r²SCAN+rVV10 predicts that ordered Cd₀.₅Zn₀.₅SnSb₂ (P4̄2c) has a D_calc of 5.73 g cm⁻³, a decomposition energy (negative if stable) of 6 meV/atom, an atomisation energy per atom of 2.70 eV/atom and a total DOS at the Fermi energy of 0.02 per eV per atom.
r²SCAN+rVV10 predicts that Bi₂RuO₇ (P1̄) has a cell volume per atom of 13 Å3/atom.